DFT results

hybrid DFT (HSE06) predicts that interstitial Zr in monoclinic ZrO2 [P21/c] (net spin 1 μB at charge +3 and 0 μB at charge +2) has an ε(+3/+2) − E<sub>v</sub> of 3.68 eV and an E<sub>c</sub> − ε(+3/+2) of 1.61 eV.